Computed values

Calculations on Sr2BiGaS5 in Cmc2_1, orthorhombic with r2SCAN+rVV10 and r2SCAN yield a highest transverse thin-film piezoelectric coefficient e31,f of 0.43 C/m2 and a maximum energy harvesting figure of merit of 1.3 GPa.